compound & case & theory & isotropic hyperfine parameter A_iso of ¹⁴N [MHz] & ¹⁴N anisotropic hyperfine constant b (A∥ = a + 2b) [MHz] & e²Qq/h (¹⁴N) [MHz] & local spin population from Voronoi analysis [electrons] \\
\hline
beta-Si3N4 & C–O defect pair (C_Si–O_N), charge -2, spin 1/2, on the N site with 3 Si at a mean 1.74 Å, about C1 symmetry, nucleus: N with 1 C at 1.46 Å and 2 Si at 1.74 Å, 1.46 Å from the atom with the most spin & DD-PBE0 on HSE06 geometries & -2.83 & 3.84 & -3.09 & 0.076 \\